Task: estimate the transition-state theory on rev-vdW-DF2//r2SCAN+rVV10 result for the reaction Mn(EtCp)2 → C14H17Mn* + H* (by C-H scission, on the surface's metal atoms; Mn(EtCp)2 = bis(ethylcyclopentadienyl)manganese) on clean TiN(100) (1.16 nm² cell, gas at 10 Pa) (remark: this method missed its lab check on sticking probabilities; assumes that the H is carried off; crowded by its periodic images; the adsorbed molecule has a nearly broken bond; the gas's spin state is unsure; the product is barely a minimum; with estimated vibrations).
Answer: log10 of net reaction events per site per second at 150 °C, disregarding competing reactions 4.2, log10 of net reaction events per site per second at 250 °C, disregarding competing reactions 4.2, log10 of net reaction events per site per second at 350 °C, disregarding competing reactions 4.1 and log10 of net reaction events per site per second at 450 °C, disregarding competing reactions 4.1

Q: What does transition-state theory on optB88-vdW//r2SCAN+rVV10 give for bis(ethylcyclopentadienyl)ruthenium adsorbed on a full inhibitor layer of aniline (bound by aniline → C6H6N* + ½ H2; 3.9 per nm²) on clean Cu(100) (1.01 nm² cell, gas at 10 Pa) (remark: not checked against measurements; crowded by its periodic images; with estimated vibrations)?
A: The log10 of the equilibrium fractional coverage of the molecular (non-dissociated) precursor state at 250 °C, ignoring its reactions is -4.8.

Q: What does transition-state theory on r2SCAN+rVV10 give for the reaction HfCl4 → HfCl3* + Cl* at a full inhibitor layer of butanoic acid (bound by nPrCOOH + OH* → C4H7O2* + H2O; 5.0 per nm²) on amorphous HfO2 with 6.7 OH per nm² (1.19 nm² cell, gas at 10 Pa) (remark: not checked against measurements; from a constrained structure, not a true saddle; in the adsorbed product the ligand only bridges to the surface; one patch of a glass that a learned potential made; other bonds change too; the inhibitors move aside, over an unknown barrier; the top may be a constrained point on the way into the layer; the top of the way in, as none of the reaction's own was located; with estimated vibrations)?
A: The log10 of the rate constant of the reverse reaction in s⁻¹ at 250 °C is -1.2.

Task: estimate the r2SCAN+rVV10 result for the reaction O-H* + Ir(MeCp)(chd) → O-Ir(MeCp)(chd·H)* (Ir(MeCp)(chd) = (1,3-cyclohexadiene)(methylcyclopentadienyl)iridium) at a full inhibitor layer of (dimethylamino)trimethylsilane (bound by SiMe3(NMe2) + H* → SiC3H9* + C2H7N; 0.7 per nm²) on methylated a-SiO2 (SiOCH model) with 2.8 Si-CH3 and 1.4 OH per nm² (1.45 nm² cell) (remark: one patch of a glass that a learned potential made; the slab may have a lower form).
Answer: transition-state Bader charge of the reacting O atom -1.58 e, transition-state Bader charge of the reacting H atom 0.13 e, transition-state Bader charge of the reacting Ir atom 0.74 e and transition-state Bader charge of the reacting C atom -0.05 e

Q: What does rev-vdW-DF2//r2SCAN+rVV10 give for tricarbonyl(trimethylenemethane)ruthenium adsorbed on a full inhibitor layer of (tert-butyl)(dimethylamino)dimethylsilane (bound by SiMe2(tBu)(NMe2) → SiC8H20N* + ½ H2; 1.9 per nm²), less one molecule per cell, on clean Ru(0001) (1.57 nm² cell) (remark: not checked against measurements)?
A: The molecular ΔE_ads (negative for binding) is -2.72 eV.

Task: estimate the HSE06-D3(BJ)//r2SCAN+rVV10 result for the reaction MoO2Cl2 → MoO2Cl* + Cl* at a full inhibitor layer of butanethiol (bound by BuSH + OH* → C4H9S* + H2O; 5.7 per nm²), less one molecule per cell, on wurtzite CoO(0001) with 5.7 bridging OH per nm² (a model of cobalt's native oxide) (1.40 nm² cell) (remark: not checked against measurements; from a constrained structure, not a true saddle; the top may be a constrained point on the way into the layer).
Answer: transition-state energy relative to the separated reactants 0.13 eV and ΔETS = ETS(with inhibitor) − ETS(without inhibitor), best site on each surface 2.70 eV

Task: estimate the HSE06-D3(BJ)//r2SCAN+rVV10 result for the reaction Si-H* + MoCl5 → Si-Cl* + MoHCl4 on Si(100)-(2×1) with one Si–NH2 and one Si–H per dimer and all Si–NH2 sites along the same edge of the row (1.18 nm² cell) (remark: r2SCAN+rVV10 missed its lab check on barriers; includes a rearrangement of the surface; its electronic state is in doubt; the adsorbed molecule has a nearly broken bond).
Answer: Ea from the adsorbed state 2.41 eV

Q: What does optB88-vdW//r2SCAN+rVV10 give for the reaction Ru(EtCp)2 → C14H17Ru* + H* (by C-H scission; Ru(EtCp)2 = bis(ethylcyclopentadienyl)ruthenium) at a full inhibitor layer of pyridine (bound by pyridine → C5H4N* + H*; 2.0 per nm²) on Mo native oxide, modeled as a-MoO3 with 4.1 OH/nm² (1.46 nm² cell) (remark: not checked against measurements; a structure isn't fully relaxed; its electronic state is in doubt; one patch of a glass that a learned potential made)?
A: The reaction energy with the products still adsorbed, referenced to the separated reactants is 1.17 eV.

Q: What does transition-state theory on optB88-vdW//r2SCAN+rVV10 give for the reaction HfCp(OMe)3 → C8H13HfO3* + H* (by C-H scission; HfCp(OMe)3 = (cyclopentadienyl)trimethoxohafnium) at a full inhibitor layer of aniline (bound by aniline → C6H6N* + ½ H2; 2.7 per nm²), less one molecule per cell, on clean W(110) (1.48 nm² cell, gas at 10 Pa) (remark: not checked against measurements; from a constrained structure, not a true saddle; other bonds change too; with estimated vibrations)?
A: The log10 of net reaction events per site per second at 150 °C, disregarding competing reactions is 4.1, the log10 of net reaction events per site per second at 250 °C, disregarding competing reactions is 3.1 and the log10 of net reaction events per site per second at 350 °C, disregarding competing reactions is 1.5.

Q: What does r2SCAN+rVV10 give for the reaction O-H* + MoO2Cl2 → O-MoOCl2(OH)* on GaN(0001) surface terminated by OH on three quarters of the top Ga and by H2O on the remaining quarter (1.05 nm² cell) (remark: other bonds change too; the polar slab has an unscreened field; the slab has a lower form)?
A: The newly formed H-O bond length in the product is 0.98 Å and the newly formed Mo-O bond length in the product is 2.33 Å.

Q: What does HSE06-D3(BJ)//r2SCAN+rVV10 give for the reaction O-H* + MoCl5 → O-MoCl4* + HCl at a full inhibitor layer of bis(dimethylamino)dimethylsilane (bound by SiMe2(NMe2)2 + H* → SiC4H12N* + C2H7N; 2.0 per nm²) on OH/NH-covered β-Si3N4(0001), with 6.0 OH nm⁻² and 6.0 NH nm⁻² (1.50 nm² cell) (remark: not checked against measurements; the slab has a lower form)?
A: The transition-state energy relative to the separated reactants is 1.59 eV, the Ea from the adsorbed state is 2.18 eV, the ΔETS = ETS(with inhibitor) − ETS(without inhibitor), best site on each surface is 1.57 eV and the reaction energy between isolated reactants and isolated products is 0.95 eV.

Q: What does transition-state theory on rev-vdW-DF2//r2SCAN+rVV10 give for trimethylaluminium adsorbed on native-oxide model for ruthenium consisting of a disordered RuO2 layer on Ru(0001) with 3.8 OH per square nanometre (1.57 nm² cell) (remark: not checked against measurements; a lower, reacted state exists; includes a change of the surface's moments; includes a rearrangement of the surface; its electronic state is in doubt; one patch of a glass that a learned potential made)?
A: The kB T² d ln k_des/dT for molecular desorption at 250 °C is 1.60 eV, the base-10 logarithm of the rate constant for desorption of the intact molecule in s⁻¹ at 150 °C is 0.7, the base-10 logarithm of the rate constant for desorption of the intact molecule in s⁻¹ at 250 °C is 4.4, the base-10 logarithm of the rate constant for desorption of the intact molecule in s⁻¹ at 350 °C is 6.9 and the base-10 logarithm of the rate constant for desorption of the intact molecule in s⁻¹ at 450 °C is 8.6.

Task: estimate the rev-vdW-DF2//r2SCAN+rVV10 result for the reaction O-H* + Ru(EtCp)2 → O-Ru(EtCp)* + EtCpH (Ru(EtCp)2 = bis(ethylcyclopentadienyl)ruthenium) on hydroxylated hexagonal La2O3(0001), with 10.0 OH per nm² (1.20 nm² cell) (remark: r2SCAN+rVV10 missed its lab check on barriers; the slab has a lower form; the surface has many forms, and lower ones may exist).
Answer: Ea from the adsorbed state 2.26 eV and transition-state energy relative to the separated reactants 1.45 eV

Task: estimate the r2SCAN+rVV10 result for the reaction [C4H9S]* + MoF6 → F* + [C4H9S]MoF5* at a full inhibitor layer of butanethiol (bound by BuSH → C4H9S* + ½ H2; 5.9 per nm²) on clean Mo(110) (1.54 nm² cell) (remark: not checked against measurements; from a constrained structure, not a true saddle; the top may be a constrained point on the way into the layer).
Answer: transition-state energy relative to the separated reactants 0.09 eV

Q: What does r2SCAN+rVV10 give for the reaction butanal → butanal* (bound by its C and its O, with one of the surface's OH pulled off it and onto the C in the product's settled form) on amorphous Al2O3 with 7.2 OH per nm² (1.11 nm² cell) (remark: one patch of a glass that a learned potential made; the slab has a lower form)?
A: The dTS(C–O) of the bond formed in the reaction is 1.66 Å, the dTS(O–Al) of the bond formed in the reaction is 2.77 Å, the lower bound on the imaginary frequency along the reaction coordinate at the transition state is 131 cm-1 and the zero-point correction to the activation energy measured from the separated reactants is 0.07 eV.

Task: estimate the transition-state theory on r2SCAN+rVV10 result for the reaction MoO2Cl2 → MoO2Cl* + Cl* at a full inhibitor layer of aniline (bound by aniline → aniline*; 1.3 per nm²) on clean Ir(111) (1.59 nm² cell, gas at 10 Pa) (remark: not checked against measurements; the product can fall back, so it assumes a further step that takes 1 s; with estimated vibrations).
Answer: log10 of net reaction events per site per second at 250 °C, disregarding competing reactions 2.0, log10 of net reaction events per site per second at 400 °C, disregarding competing reactions 1.7 and log10 of net reaction events per site per second at 550 °C, disregarding competing reactions 1.5